DFT results

compound & space group & case & method & remark & result \\
\hline
HfTi3N2 & Amm2 & +1% uniaxial strain along [010] & LDA & - & D(E) averaged from about 0.2 eV below to about 0.2 eV above EF 0.482 states/eV per atom \\
SrMnSn2 & I4/mmm & - & PBE & not the ground state & unit cell dimension a 4.454 Å; cell parameter along the c axis 22.95 Å; crystallographic density Dx 5.543 g/cm³; mean nearest-neighbor separation 2.995 Å \\
NiPd & P4/mmm & P4/mmm order with 22% unlike pairs & MACE-MPA-0 (machine-learned potential) & - & Voigt–Reuss–Hill shear modulus 62.87 GPa; Hill-averaged Young's modulus 168.6 GPa; elastic constant C11 268.0 GPa; elastic constant C12 102.4 GPa; elastic constant C13 160.9 GPa; elastic constant C33 202.8 GPa \\
Na4Pd3AuPb4 & C222 & - & SevenNet-0 (machine-learned potential) & - & formation energy from the elements -0.27 eV atom⁻¹ \\